Simulation summary

Cl2 Cs2 I2 Mg1 (I4/mmm), -0.75% uniaxial strain along [100] | PET-MAD-S 1.6 (machine-learned potential) | energy relative to the unstrained cell: 0.140 meV/atom | uniaxial stress, positive in tension: -0.169 GPa
C2 Ta1 Ti1 V1 (C2) | optB88-vdW | volume: 12.1 Å³/atom
Cl2 O2 W1 (Cmcm) | r²SCAN+rVV10 | density: 4.616 g/cm³ | mean distance to the nearest neighbour: 1.974 Å | lattice constant a: 5.420 Å | lattice constant b: 5.451 Å | lattice constant c: 13.97 Å | mean distance from the Cl site to its first shell of neighbours: 2.294 Å; vs experiment: Cl2 O2 W1 (orthorhombic): density 4.67 g/cm³ (298 K)
Al1 Ga1 N1 P1 (R3m), at 6 GPa | r2SCAN | lattice constant a: 3.456 Å | lattice constant c: 17.16 Å | density: 3.978 g/cm³ | mean distance to the nearest neighbour: 2.006 Å | shortest distance from N to its first shell of neighbours: 1.859 Å | longest distance from N to its first shell of neighbours: 2.076 Å
Al4 Co1 Ir1 Ni2 (Pmmm) | HSE06 | energy of formation: -0.75 eV/atom
Cs2ZrF6 (P-3m1) | r2SCAN | lowest optical phonon at the zone centre (negative if imaginary): 58.55 cm⁻¹
Mg1 Pt1 Si1 (F-43m) | LDA | lowest optical phonon at the zone centre (negative if imaginary): 213.6 cm⁻¹
Bi1 Cr1 O3 (R3c) | r2SCAN (remark: without LO-TO splitting) | top optical phonon: 697 cm-1